Simulation summary

amorphous SiO2 with a surface OH density of 4.1 nm⁻², band of the symmetric C-H stretch of CH3 bonded to C (3 modes per cell) at the reacting site before the step O-H* + O-Hf(NEtMe)3* → (O)2Hf(NEtMe)2* + HNEtMe (earlier: Hf(NEtMe)4 binds at O-H and loses NEtMe as HNEtMe), 1.5 nm² surface cell; r2SCAN+rVV10 (remark: such values missed their lab check in r2SCAN+rVV10; one small patch, and a learned potential made the glass); harmonic wavenumber (intensity-weighted mean) 3004 cm-1; anharmonic wavenumber (Morse estimate) 2876 cm-1; harmonic wavenumber with D in place of H 2162 cm-1
β-Si3N4(0001) with surface densities of 6.0 nm⁻² for NH2 and 6.0 nm⁻² for NH, band of the rock of CH3 bonded to N (the 2nd highest in wavenumber of 4 such; one mode per cell) at the reacting site after the step N-H* + SiMe2(NMe2)2 → N-SiMe2(NMe2)* + HNMe2, 1.5 nm² surface cell; r2SCAN+rVV10 (remark: such values missed their lab check in r2SCAN+rVV10; the product may have lower forms); harmonic wavenumber 1165 cm-1; harmonic wavenumber with D in place of H 932 cm-1
clean Si(001)-(2×1) surface, band of the scissor of PH2 bonded to Ge (one mode per cell) at the reacting site after the step PH3(g) → PH2* + H* (at the two atoms of one dimer (bare Ge and bare Ge)), 2.4 nm² surface cell; r2SCAN+rVV10 (remark: the product may have lower forms); harmonic wavenumber 1080 cm-1; harmonic wavenumber with D in place of H 775 cm-1
HfSiO4 in No. 141, N_O–H_i center, charge +2, C1 symmetry, local vibrational mode: the 4th highest of 4, in a phonon gap; r²SCAN (remark: its lab check passed, but had no case like this); harmonic wavenumber 739 cm-1; harmonic wavenumber (D in place of the defect's H) 724 cm-1; harmonic wavenumber (¹⁵N in place of ¹⁴N at the defect's N) 729 cm-1; harmonic wavenumber (¹⁸O in place of ¹⁶O at an O 1.51 Å from the defect's N) 724 cm-1
gaseous GeHF, name: fluorogermylene; ωB97X-D3(BJ); harmonic wavenumber (mode 1 of 3 in ascending order) 670 cm-1; harmonic wavenumber (mode 2 of 3 in ascending order) 780 cm-1; harmonic wavenumber (mode 3 of 3 in ascending order) 1921 cm-1
hydroxylated wurtzite ZnO(0001), with 5.6 bridging OH per nm², band of the Zn-O stretch of O bonded to Mo and Zn (mixed with the skeletal bend at Mo bonded to Cl and four O; one mode per cell) at the reacting site after the step O-H* + MoO2Cl2 → O-MoO2Cl* + HCl, 1.1 nm² cell; r2SCAN+rVV10 (remark: such values missed their lab check in r2SCAN+rVV10; the slab has an unscreened polarization field; the product may have lower forms); harmonic wavenumber 432 cm-1; harmonic wavenumber with D in place of H 434 cm-1
InP, C_P–H_i center, charge 0, C3v symmetry, local vibrational mode: the 3rd highest of 4, 2-fold degenerate; HSE06 at r2SCAN's lattice; harmonic wavenumber (64-site cell, one k-point) 535 cm-1
4H-SiC in No. 186, B_i, 4H polytype, charge +1, C3v symmetry, local vibrational mode: the 2nd highest of 2, mostly of atoms other than the defect's B, in a phonon gap; RPBE at r2SCAN's lattice (remark: its lab check passed, but had no case like this); harmonic wavenumber 655 cm-1